HISS predicts that RhY₂Mg (P4/mmm, no. 123) (remark: doubtful) has a Fermi-surface average of vF of 3.531 10⁵ m/s.
LDA predicts that RhPt3 (Pmmm) (remark: doubtful) has a Fermi-surface average of vF of 3.285 10⁵ m/s.
PBEsol predicts that ZrZnSb2 (Amm2) (remark: doubtful) has a Fermi-surface average of vF of 5.148 10⁵ m/s.
HSE06 gives RhWTaTi (F-43m, no. 216) a Fermi-surface average of vF of 3.544 10⁵ m/s.
WC gives LiSrBa (I4mm, no. 107) (remark: doubtful) a Fermi-surface average of vF of 2.629 10⁵ m/s.
BEEF-vdW predicts that ZnNb₂Sc (P4/mmm, no. 123) (remark: doubtful) has a Fermi-surface average of vF of 2.487 10⁵ m/s.
HSE06 predicts that SnAg (Cmcm, no. 63) (remark: doubtful) has a Fermi-surface average of vF of 10.66 10⁵ m/s.
rSCAN predicts that CuPt₃ (I4/mmm, no. 139) (remark: doubtful) has a Fermi-surface average of vF of 2.676 10⁵ m/s.
PBEsol predicts that W2RuAl (Cmmm) (remark: doubtful) has a Fermi-surface average of vF of 3.778 10⁵ m/s.
r2SCAN predicts that LaBa₃ (Pmm2, no. 25) (remark: doubtful) has a Fermi-surface average of vF of 2.100 10⁵ m/s.
HSE06 predicts that Rh (P63/mmc) (-2% biaxial strain in the (0001) plane) (remark: doubtful) has a Fermi-surface average of vF of 4.967 10⁵ m/s.
PBEsol gives CaGe (Cmcm, no. 63) (+3% biaxial strain in the (001) plane) (remark: doubtful) a Fermi-surface average of vF of 3.774 10⁵ m/s.
HISS predicts that GaTi₃ (Pm-3m, no. 221) (remark: doubtful) has a Fermi-surface average of vF of 3.825 10⁵ m/s.
SOGGA gives Al2ScSn (P4/mmm) (remark: doubtful) a Fermi-surface average of vF of 5.945 10⁵ m/s.
BEEF-vdW predicts that Au₂RhSc (P4/mmm, no. 123) (remark: doubtful) has a Fermi-surface average of vF of 4.777 10⁵ m/s.
AM05 gives alpha-Ta2C (P-3m1) (remark: doubtful) a Fermi-surface average of vF of 4.102 10⁵ m/s.